First-principles data

formula & system & functional & remark & result \\
\hline
F-terminated α-cristobalite SiO$_2$(101) (4.9 F nm⁻²) & etch step (*O)3SiF + CH3F(g) → (*O)2SiF2 + *OCH3 (CH3F breaking the Si-O back bond), 1.63 nm² cell & r2SCAN+rVV10 & charges from the smooth valence density & Bader charge of the reacting Si atom at the transition state 3.28 e; Bader charge of the reacting O atom at the transition state -1.50 e; Bader charge of the reacting C atom at the transition state 0.07 e; Bader charge of the reacting F atom at the transition state -0.75 e \\
a-Al$_2$O$_3$ slab with 7.2 surface OH per nm² & reaction O-[C3H9Si]* + MoOCl4 → O-MoCl4(O[C3H9Si])* at a full inhibitor layer of (dimethylamino)trimethylsilane (bound by SiMe3(NMe2) + H* → SiC3H9* + C2H7N; 2.7 per nm²), 1.11 nm² cell & r2SCAN+rVV10 & an unconfirmed saddle; one patch of a glass that a learned potential made; the slab has a lower form & Bader charge of the reacting Si atom at the transition state 2.96 e; Bader charge of the reacting Mo atom at the transition state 2.49 e \\
β-Si3N4(0001) with 6.0 Si-H and 6.0 NH per nm² & etch step (*N)2(*NH)SiH + HF(g) + H2O(g) → (*N)2(*NH)SiF + H2(g) + H2O(g) (HF replacing H, with H2O as the proton's relay), 1.50 nm² cell & r2SCAN+rVV10 & - & Bader charge of the reacting Si atom at the transition state 3.19 e; Bader charge of the reacting F atom at the transition state -0.86 e; Bader charge of the reacting O atom at the transition state -1.16 e \\
bare W(110) & reaction SiMe2Cl2 → SiC2H6* + Cl* + Cl* (SiMe2Cl2 = dichlorodimethylsilane), 1.13 nm² cell & r2SCAN+rVV10 & - & Bader charge of the reacting Si atom at the transition state 2.75 e \\
amorphous Si$_2$N$_2$O surface terminated with 1.7 NH$_2$, 3.4 OH and 3.4 NH groups per nm² & reaction O-[C3H9Si]* + MoO2Cl2 → O-MoOCl2(O[C3H9Si])* at a full inhibitor layer of (dimethylamino)trimethylsilane (bound by SiMe3(NMe2) + H* → SiC3H9* + C2H7N; 2.5 per nm²), 1.18 nm² cell & r2SCAN+rVV10 & one patch of a glass that a learned potential made; the slab has a lower form & Bader charge of the reacting Si atom at the transition state 3.00 e; Bader charge of the reacting Mo atom at the transition state 2.55 e \\
otherwise H-covered 4H-SiC(0001) & reaction C2H2(g) → C2H2* (addition to dangling bonds; one C atom bonds to the bare site) at a bare Si atom, a neighbouring Si bears H, 0.98 nm² cell & r2SCAN+rVV10 & - & Bader charge of the reacting Si atom at the transition state 2.21 e; Bader charge of the reacting C atom at the transition state -0.14 e \\
bare (0001) face of ruthenium & reaction SiMe3Cl → SiC2H6* + CH3* + Cl* (SiMe3Cl = chlorotrimethylsilane), 1.01 nm² cell & r2SCAN+rVV10 & - & Bader charge of the reacting Si atom at the transition state 2.69 e; Bader charge of the reacting Cl atom at the transition state -0.64 e \\
clean (100) surface of TiN & reaction SiMe3Cl → SiMe3* + Cl* (dissociative adsorption), 1.16 nm² cell & r2SCAN+rVV10 & its electronic state is in doubt & Bader charge of the reacting Si atom at the transition state 2.43 e; Bader charge of the reacting Cl atom at the transition state -0.73 e \\
anatase TiO$_2$(001) with a terminal hydroxyl coverage of 4.7 OH/nm² & reaction O-H* + SiMe3(NMe2) → O-SiMe3* + HNMe2 (first ligand exchange), 1.28 nm² cell & r2SCAN+rVV10 & the saddle covers only a later part of the step & Bader charge of the reacting Si atom at the transition state 2.98 e; Bader charge of the reacting N atom at the transition state -1.18 e \\
a-HfO$_2$ slab with 6.7 surface OH per nm² & reaction C3H9Si* + H2O → C3H10OSi + H* at a full inhibitor layer of methoxytrimethylsilane (bound by SiMe3(OMe) + H* → SiC3H9* + CH4O; 2.5 per nm²), 1.19 nm² cell & r2SCAN+rVV10 & one patch of a glass that a learned potential made & Bader charge of the reacting Si atom at the transition state 3.04 e; Bader charge of the reacting H atom at the transition state 0.63 e \\